Computed values

Crystal & Space group & Functional & Total magnetic moment per atom [Bohr magnetons per atom] \\
\hline
barium oxide Ba4O3 & R-3m, #166 & optB86b-vdW & 0.00 \\
(NH4)2HfBr6 & Fm-3m, #225 & rev-vdW-DF2 & 0.00 \\
bismuth tantalum sulfide BiTa3S6 & P63/mcm, #193 & r2SCAN & 0.00 \\
Zn7Al2(Br2)2(OH)14Cl2F4 & P-1, #2 & r2SCAN+rVV10 & 0.00 \\